{"compound": "K2SiH2F4", "space_group": "No. 12", "method": "r²SCAN", "field gradient Vzz (H) [×10²¹ V/m²]": 1.22, "field gradient's asymmetry (H)": 0.09, "quadrupole coupling size (H) [MHz]": 0.084, "highest NQR line (H) [MHz]": 0.065, "field gradient Vzz (F) [×10²¹ V/m²]": 10.1, "field gradient's asymmetry (F)": 0.11}
{"compound": "Ba2RhSn6", "space_group": "No. 164", "method": "r²SCAN", "formation energy [eV per atom]": -0.5}
{"compound": "Ag2ZnAl2", "space_group": "C2/c", "method": "r²SCAN", "volume [Å³ per atom]": 16}
{"compound": "V6FeNi", "space_group": "No. 200", "method": "r²SCAN", "electrons per atom (filled shells, V 3d)": 4.0, "band centre from the Fermi level (filled shells, V 3d) [eV]": -1.82, "electrons per atom (filled shells, Fe 3d)": 6.8, "band centre from the Fermi level (filled shells, Fe 3d) [eV]": -2.24, "electrons per atom (filled shells, Ni 3d)": 8.7, "band centre from the Fermi level (filled shells, Ni 3d) [eV]": -2.81}
{"compound": "MgMnP4O12", "space_group": "C2/c", "method": "r2SCAN+U", "shear modulus [GPa]": 39.7, "Young's modulus [GPa]": 98.8, "Poisson ratio": 0.25, "density [g/cm³]": 2.97, "hydrostatic bulk modulus [GPa]": 63.0, "universal anisotropy index": 0.59}
{"compound": "FeNi5Cu2", "space_group": "No. 139", "method": "r²SCAN", "states at the Fermi level per eV per atom of its element (Fe 3d)": 0.31, "states at the Fermi level per eV per atom of its element (Ni 3d)": 0.56, "states at the Fermi level per eV per atom of its element (Cu 3d)": 0.17}
{"compound": "Ag6SnF12", "space_group": "No. 148", "method": "r²SCAN", "plasma frequency [eV]": 0.55, "rms Fermi velocity [×10⁵ m/s]": 0.60, "resistivity times mean free path [×10⁻¹⁶ Ω m²]": 104, "lowest plasma frequency [eV]": 0.34, "highest plasma frequency [eV]": 0.63, "resistivity times mean free path along best axis [×10⁻¹⁶ Ω m²]": 80.5}
{"compound": "SrCaAu2", "space_group": "Amm2", "method": "r²SCAN", "calculated band gap [eV]": 0.0}
{"compound": "Mg2UMoO6", "space_group": "No. 146", "method": "HSE", "sizes of the largest moments within atomic spheres (Mo) [μB]": 1.71, "sizes of the largest moments within atomic spheres (U) [μB]": 1.00}
{"compound": "CmFeAsO", "space_group": "No. 129", "method": "r²SCAN", "electron density of states mass [m_e]": 5.6, "effective density of conduction states at 300 K [per cm³]": 3.3e+20, "distance to the next conduction band of its spin [eV]": 0.00, "hole mass [m_e]": 0.71, "hole density of states mass [m_e]": 1.0, "effective density of valence states at 300 K [per cm³]": 2.6e+19}
{"compound": "Ca2HfO4", "space_group": "No. 61", "method": "r²SCAN", "electrons per atom (filled shells, Hf 5d)": 1.8, "band centre from the valence band top (filled shells, Hf 5d) [eV]": -2.56, "electrons per atom (filled shells, O 2p)": 5.2, "band centre from the valence band top (filled shells, O 2p) [eV]": -1.40}
{"compound": "ScMgPtZn", "space_group": "No. 216", "method": "r²SCAN", "plasma frequency [eV]": 5.96, "rms Fermi velocity [×10⁵ m/s]": 6.97, "resistivity times mean free path [×10⁻¹⁶ Ω m²]": 9.87}
{"compound": "EuPd2P2", "space_group": "No. 139", "method": "r²SCAN", "shear modulus [GPa]": 54.1, "Young's modulus [GPa]": 141, "Poisson ratio": 0.31, "density [g/cm³]": 8.28, "hydrostatic bulk modulus [GPa]": 120, "universal anisotropy index": 0.29}
{"compound": "K3LiRhO4", "space_group": "C2/c", "method": "r²SCAN", "formation energy [eV per atom]": -1.5}
{"compound": "Sr2CaPt4Sb3", "space_group": "P-4m2", "method": "r²SCAN", "density [g/cm³]": 9.50}
{"compound": "Dy3NTe3", "space_group": "No. 14", "method": "r2SCAN+rVV10", "field gradient Vzz (N) [×10²¹ V/m²]": 0.88, "field gradient's asymmetry (N)": 0.32, "quadrupole coupling size (N) [MHz]": 0.437, "highest NQR line (N) [MHz]": 0.363}
{"compound": "Ca3Cu2O4Cl2", "space_group": "No. 139", "method": "r2SCAN+U", "formation energy [eV per atom]": -2.3}
{"compound": "Rb2TlTiI6", "space_group": "No. 2", "method": "r2SCAN+U+rVV10", "electron mass (at 7° from [01−1]) [m_e]": 6.0, "electron mass (at 16° from [101]) [m_e]": 13, "electron mass (at 20° from [1−1−1]) [m_e]": 37}
{"compound": "LaNiGa", "space_group": "P21/c", "method": "r²SCAN", "colour CIELAB (L*)": 77, "colour CIELAB (a*)": 0.00, "colour CIELAB (b*)": 0.00, "colour CIELAB (C*)": 0.00}
{"compound": "NiPaU2S5", "space_group": "No. 36", "method": "r²SCAN", "volume [Å³ per atom]": 21}
{"compound": "ThB12H12", "space_group": "Cc", "method": "r²SCAN", "distance to the next valence band of its spin [eV]": 0.18}
{"compound": "KB5O7(OH)2", "space_group": "No. 14", "method": "r²SCAN", "elastic constant (C44) [GPa]": 12.9, "elastic constant (C55) [GPa]": 12.8, "elastic constant (C66) [GPa]": 46.9, "elastic constant (C15) [GPa]": 1.5, "elastic constant (C25) [GPa]": -1.3, "elastic constant (C35) [GPa]": -2.3}
{"compound": "IrPdGa2", "space_group": "No. 123", "method": "r²SCAN", "mean Bader basin volume (Ir) [Å³]": 18.1, "mean Bader basin volume (Pd) [Å³]": 16.6, "mean Bader basin volume (Ga) [Å³]": 11.1}
{"compound": "VSn4", "space_group": "Im-3m", "method": "r²SCAN", "permittivity at 633 nm (ε1)": -7.6, "permittivity at 633 nm (ε2)": 21}